Formula, Symmetry, System, Theory, Remark, Result
hexagonal chromium disilicide(0001) surface, -, 8.4 Å thick, DFT (LDA), doubtful: it includes the strain energy of another functional's geometry, γ_surf 2.24 J/m^2
Mo4W3(001) surface, C2/m, 10.5 Å thick, DFT-PBE, -, vacuum work function 3.81 eV
zirconium(IV) selenide, -, nanosheet, HSE06@PBE, -, computed band gap 1.24 eV
Mg2Ca2LiB3N6, Fmmm, -, DFT-r2SCAN, -, density 2.646 g/cm^3; nearest-neighbor distance averaged over all atoms 1.697 angstrom; length of lattice vector a 6.856 angstrom; length of lattice vector b 9.090 angstrom; cell parameter along the c axis 10.16 angstrom; mean Ca–neighbor distance (6 nearest neighbors) 2.574 angstrom
rhombohedral AlBiO3, R3c, -, WC, -, computed band gap 2.78 eV
CdY2Se4, I41/amd, "S(Se) center, on 1 of 16 sublattice sites", HSE06@PBE, -, computed width of the largest electronic gap close to EF 1.495 eV; computed HOMO-LUMO gap 1.495 eV
TiPbCl6, R3, -, PBE+D3(BJ), -, computed band gap 2.00 eV
sodium lanthanum oxide(001) surface, I41/amd, 11.4 Å thick, HSE06@PBE, -, computed band gap 3.28 eV
Ge3C, P3m1, -, PBE+D3, -, mean density of states in a window of roughly ±0.4 eV centred on EF 0.163 states/eV per atom
SiGe2N4, I-42d, -, WC, doubtful: it includes the strain energy of another functional's geometry, mixing energy relative to Si3N4 and Ge3N4 in the I-43d structure -4.462 meV atom⁻¹
BiSb2Te3, P3m1, "Se(Te) center (site 2 of 6), on 1 of 18 sublattice sites", PBE+D3(BJ), -, energy of substitution -0.11 eV
NiAs-type magnesium telluride, -, "Te(i)[0] center, Mg-rich limit, 48-atom supercell", MACE-MPA-0 (machine-learned potential), -, E_form 4.00 eV
orthorhombic ZnSiN2, Pna21, "(010) surface, 9.5 Å film", PBE+D3(BJ), -, CBM depth below vacuum 3.63 eV
Ni3CoSi8, Pmmm, "V(Si)[0] center (next to 1 Co and 3 Ni), 24-atom cell, chemical potentials of the pure elements", DFT-PBE, doubtful: it includes the strain energy of another functional's geometry, E_form 1.27 eV
ReMo3S8, Pmm2, "As(S) center (site 4 of 4), on 1 of 16 sublattice sites", DFT (LDA), -, mean density of states in a window of roughly ±0.4 eV centred on EF 0.282 states/eV per atom
Au3PS3, R3c, -, DFT-PBEsol, -, atomic volume 20.3 Å³/atom